Calculated properties

Calculations on CaHf(PO4)2 (C2/m, #12) with r²SCAN yield an electronic permittivity of 2.90, a refractive index of 1.70, a birefringence of 0.028, a reflectance below the gap of 0.067, an electronic polarisability of 14.5 Å³ per formula unit and a highest polar longitudinal frequency of 1232 cm-1.
Calculations on NiCrO4·H2O (C2/c, #15) with r2SCAN+U (remark: without LO-TO splitting) yield a highest zone-center phonon frequency of 3266 cm-1.